Within derived from G0W0@r2SCAN, Rb3OBr (space group Pm-3m) (start: r²SCAN) is found to have a distance of the one-shot GW band gap from 2.3 eV of 0.07 eV.

Na3As (space group P63/mmc) was studied in derived from G0W0@r2SCAN, where its distance of the one-shot GW band gap from 2.3 eV equals 1.13 eV.

Ga2TeSe2 (space group I41md) was studied in derived from G0W0@r2SCAN, where its distance of the one-shot GW band gap from 2.3 eV equals 0.71 eV.

ordered In0.5Ga0.5S (space group R3m) (start: r²SCAN) was studied in derived from G0W0@r2SCAN, where its distance of the one-shot GW band gap from 2.3 eV equals 0.02 eV.

Within derived from G0W0@r2SCAN, K4BeP2 (space group R-3m) is found to have a distance of the one-shot GW band gap from 2.3 eV of 0.21 eV.

Within derived from G0W0@r2SCAN, In2TeSe2 (space group I41md) (start: r²SCAN) is found to have a distance of the one-shot GW band gap from 2.3 eV of 0.37 eV.

Within derived from G0W0@r2SCAN, Rb3Au3Sb2 (space group R-3m) is found to have a distance of the one-shot GW band gap from 2.3 eV of 0.48 eV.

WOBr4 (space group I4) (start: r²SCAN) was studied in derived from G0W0@r2SCAN, where its distance of the one-shot GW band gap from 2.3 eV equals 0.10 eV.

Within derived from G0W0@r2SCAN, KMgAs (space group P4/nmm) (start: r²SCAN) is found to have a distance of the one-shot GW band gap from 2.3 eV of 0.21 eV.